compound	system	functional	remark	result
TiBr4 adsorbed on Cl-terminated Si(100)-(2×1) with one Cl per dimer atom	intact molecule, surface coverage 0.85 nm^-2	ωB97M-V//r2SCAN+rVV10	not checked against measurements	E_ads (negative for stable adsorption) -0.41 eV
NH3 on α-cristobalite SiO2(101) with 4.9 Cl/nm²	intact molecule, surface coverage 0.61 nm^-2	RPA@PBEsol//r2SCAN+rVV10	not checked against measurements	E_ads (negative for stable adsorption) -0.19 eV
XeF2 on chlorinated monoclinic HfO2(-111) with 2.3 terminal and 6.9 bridging Cl per nm²	intact molecule, surface coverage 0.76 nm^-2	r2SCAN+rVV10	not checked against measurements; at best metastable, as a reacted form is lower in r2SCAN+rVV10	E_ads (negative for stable adsorption) -0.35 eV
MoF6 adsorbed on hydroxylated α-Al2O3(0001), with 15.3 bridging OH per nm²	coverage 0.73 per nm², intact	HSE06-D3//r2SCAN+rVV10	not checked against measurements; a bond of the surface opens	E_ads (negative for stable adsorption) -0.72 eV
CH3C(O)NCH2 adsorbed on Ru(10-15)	-	r2SCAN+rVV10//rev-vdW-DF2	the same calculation in rev-vdW-DF2 missed its lab check	adsorption energy (negative values indicate binding) -3.58 eV; reaction energy of formation from gaseous CH4, NH3, H2O and H2 2.00 eV
atomic Cl adsorbed on Mo(110) precovered with 23.2 B per nm²	1.12 nm² cell	optB88-vdW//rev-vdW-DF2	the same calculation in rev-vdW-DF2 missed its lab check on clean surfaces	adsorption energy (negative values indicate binding) -3.26 eV; adsorption energy difference from the bare surface (positive if weaker) 1.11 eV